DFT results

Crystal, Space group, Method, Transverse speed of sound in a polycrystal [km/s], Elastic Debye temperature [K]
tetragonal PbCo2La2Si, "P4mm, No. 99", PBEsol, 1.788, 214.8
monoclinic ZnCd5TeS3Se2, "Cm, No. 8", Stillinger-Weber (force field), 2.466, 274.9
monoclinic Ga2La4Si5Ge, "C2, No. 5", SevenNet-0 (machine-learned potential), 1.893, 225.3
orthorhombic Be2Ca3BaN4, "Amm2, No. 38", PET-OMAD-S (machine-learned potential), 2.967, 394.1